| compound | symmetry | case | functional | ionization energy [eV] |
|---|---|---|---|---|
| Cs2SiH6 | P-3m1 | (11-20) surface plane, 11.5 Å slab | PBEsol+D3 | 3.50 |
| AlNaP2Se6 | - | substitutional As impurity at the P site in a sheet, 25% As doping | r2SCAN+rVV10 | 6.43 |